At the PET-OMat-S (machine-learned potential) level, FeNi3Ag [Cmcm, no. 63] shows an incompressibility of 148 GPa.
At the GGA-PBEsol level, TaMnNiRh [I-4m2, no. 119] (on the lattice of TaMnIrRh) shows an incompressibility of 146 GPa.
At the SevenNet-0 (machine-learned potential) level, GdCr4C4 [I4/m, no. 87] shows an incompressibility of 159 GPa.
At the PET-OMat-S (machine-learned potential) level, NiZr4N5 [I4/m, no. 87] shows an incompressibility of 223 GPa.
According to GGA-PBEsol, BeMgO2 [I-42d, no. 122] has an incompressibility of 158 GPa.
According to MACE-MPA-0 (machine-learned potential), Nb7Ru [Im-3m] has an incompressibility of 199 GPa.
At the PET-OMat-S (machine-learned potential) level, Fe5Pt4Mn [P4/mmm, no. 123] shows an incompressibility of 53 GPa.
At the r²SCAN level, AlB2-type YB2 shows an incompressibility of 167 GPa.
At the GGA-PBEsol level, Cd2ZnS3 [P3m1, no. 156] shows an incompressibility of 65 GPa.
According to MACE-MPA-0+D3(BJ) (machine-learned potential), Cd2SiGeO6 [R-3] (R-3 order with 100% unlike pairs) has an incompressibility of 163 GPa.
At the SevenNet-0 (machine-learned potential) level, Hf3Rh2PtAl3 [P-62m] (remark: doubtful: it relaxed to a cell whose proportions differ from the given one's by over 8%) shows an incompressibility of 159 GPa.
According to MACE-MPA-0 (machine-learned potential), BaCdZnBi2 [Cmc21] has an incompressibility of 32 GPa.